compound	symmetry	case	functional	result
CsLiCu2Br4	I222	+0.5% uniaxial strain along [100]	HSE06	calculated band gap 3.71 eV
Ta3RuN4	P-3m1	constrained to the Mo3RuN4 lattice	r2SCAN	resistivity from phonons at 300 K (in the basal plane) 45.84 μΩ cm; resistivity from phonons at 300 K (along c) 289.7 μΩ cm; electron-phonon coupling constant λ 1.480; electrons' mean free path at 300 K 3.127 nm